Ti3Pt in #223, lead dopant on a titanium site, 1 of 24 replaced / HSE06 (remark: doubtful: it includes the strain energy of another functional's geometry) / ΔE_sub: 0.96 eV
Mg7Au in #225, calcium dopant on a magnesium site (next to 12 Mg), 1 of 56 replaced / vdW-DF-cx (remark: doubtful: it includes the strain energy of another functional's geometry) / ΔE_sub: 0.41 eV
Nb3Si2 in P4/mbm, Cd substituting for Nb (4-fold site), 1 in 18 / HSE06 / ΔE_sub: 1.66 eV
Ta2VO6 in #136, tin dopant on a vanadium site, 1 of 4 replaced / LDA (remark: not the ground state; doubtful: it includes the strain energy of another functional's geometry) / ΔE_sub: 3.02 eV
Cd3ZnSe2Te2 in Pm, S substituting for Se (next to 3 Cd and 1 Zn), 1 in 8 / r²SCAN / ΔE_sub: -0.06 eV
VMoSb4 in #8, niobium dopant on a molybdenum site, 1 of 6 replaced / r²SCAN / ΔE_sub: -0.94 eV
rock salt niobium carbide in #225, iron dopant on a niobium site, 1 of 27 replaced / HSE06 (remark: doubtful) / ΔE_sub: 2.83 eV
Y2ZnAl in #38, lithium dopant on a zinc site, 1 of 6 replaced / GGA-PBEsol / ΔE_sub: 0.97 eV
Ba2Cd in I4/mmm, Sn substituting for Cd, 1 in 9 / vdW-DF3-opt1 (remark: doubtful: it includes the strain energy of another functional's geometry) / ΔE_sub: -0.87 eV
antiferrodistortive strontium titanate, palladium dopant on a titanium site, 1 of 8 replaced / r²SCAN+D3(BJ)-ATM / ΔE_sub: 9.12 eV
Ir2Pt in #164, silver dopant on a platinum site, 1 of 9 replaced / PET-OMat-S (machine-learned potential) / ΔE_sub: 0.77 eV
MgGaAlSe2Te2 in P1, Br substituting for Se (site 1 of 2), 1 in 10 / PET-OMat-S (machine-learned potential) / ΔE_sub: 0.31 eV
rhombohedral BaBiO3 in R-3, Zr substituting for Ba, 1 in 8 / PET-OMat-S (machine-learned potential) / ΔE_sub: -2.00 eV
Sc8P3S4O in #166, selenium dopant on a phosphorus site, 1 of 6 replaced / MACE-MPA-0 (machine-learned potential) / ΔE_sub: 0.12 eV
chalcopyrite zinc silicon arsenide, mercury dopant on a zinc site, 1 of 16 replaced / GGA-PBEsol / ΔE_sub: 0.78 eV
Te (tellurium) in #221, substitutional indium, 1 of 64 replaced / PET-OMAD-S (machine-learned potential) / ΔE_sub: -0.36 eV